First-principles data

Within r2SCAN+rVV10, the rutile MgF<sub>2</sub> (101) surface is found to have an E<sub>surf</sub> of 1.01 J/m^2.

the Co4 Ge2 Mn1 Ti1 (312) surface (P4/mmm, No. 123) was studied in r2SCAN meta-GGA, where its E<sub>surf</sub> equals 2.39 J/m^2.

Within r2SCAN+rVV10, the Bi1 Mg1 Na1 Se1 Sr1 (101) surface (P4/nmm, No. 129) is found to have an E<sub>surf</sub> of 0.64 J/m^2.

Within r2SCAN meta-GGA, the (110) surface of TaFe5C (P4/mmm) is found to have an E<sub>surf</sub> of 2.30 J/m^2.